| Crystal | Symmetry | Functional | Result |
|---|---|---|---|
| MgCr6Sn | Cmcm | r2SCAN | net magnetic moment μ 0.00 μB/atom |
| Mg2Sc2O5 | P-1 | r2SCAN | crystallographic density Dx 3.72 g/cm^3; energy above the convex hull of competing phases 64 meV atom⁻¹; cohesive energy Ec 6.25 eV/atom |
| Fe4Al4Ge | P4/m | r2SCAN | shear elastic modulus 64 GPa; Young's modulus 157 GPa |
| Cs2KAs | F-43m | r2SCAN | crystallographic density Dx 3.97 g/cm^3; energy above the convex hull of competing phases 41 meV atom⁻¹; cohesive energy Ec 1.68 eV/atom |